DFT results

| compound | space group | functional | result |
|---|---|---|---|
| BaPdSi2 | Cmcm | r2SCAN meta-GGA | number of 5p electrons per barium atom in filled states 6.0; normalized first moment of the occupied Ba 5p projected density of states about EF -13.09 eV; number of 4d electrons per palladium atom in filled states 9.3; normalized first moment of the occupied Pd 4d projected density of states about EF -3.70 eV; number of 3p electrons per silicon atom in filled states 3.1; normalized first moment of the occupied Si 3p projected density of states about EF -2.72 eV |
| Ca2Ir2Pt | Immm | r2SCAN meta-GGA | number of 5d electrons per iridium atom in filled states 8.2; normalized first moment of the occupied Ir 5d projected density of states about EF -2.86 eV; number of 5d electrons per platinum atom in filled states 9.2; normalized first moment of the occupied Pt 5d projected density of states about EF -3.19 eV |
| Bi3O7Sb | P-1 | r2SCAN meta-GGA | number of 6s electrons per bismuth atom in filled states 1.8; VBM-referenced center of mass of the occupied Bi 6s partial DOS -8.22 eV; number of 6p electrons per bismuth atom in filled states 1.3; VBM-referenced center of mass of the occupied Bi 6p partial DOS -3.75 eV; number of 5s electrons per antimony atom in filled states 0.7; VBM-referenced center of mass of the occupied Sb 5s partial DOS -8.30 eV |
| Ag2La3Y | Pmc21 | r2SCAN meta-GGA | number of 5d electrons per lanthanum atom in filled states 2.4; normalized first moment of the occupied La 5d projected density of states about EF -1.22 eV; number of 4f electrons per lanthanum atom in filled states 0.1; normalized first moment of the occupied La 4f projected density of states about EF -1.12 eV; number of 4d electrons per yttrium atom in filled states 1.9; normalized first moment of the occupied Y 4d projected density of states about EF -1.06 eV |